Calculated properties

According to DFT-HSE06, a (101̄0)-oriented film of Sc₃As₂S (about 10 Å thick ({211} on the underlying cubic axes)) has a calculated band gap of 0.0 eV.
According to DFT-r2SCAN, a Cu-on-Ge substitution (Cu_Ge) in rutile GeO₂ (1 in 8) (remark: doubtful: the moment doesn't fit the electron count, so bands are partly filled on this k-mesh) has a calculated widest gap near the Fermi level of 1.843 eV and a calculated gap between filled and empty levels of 0.000 eV. In the lab, undoped GeO2 (rutile, P42/mnm) shows an optical gap of 5.35 eV (direct-allowed transition).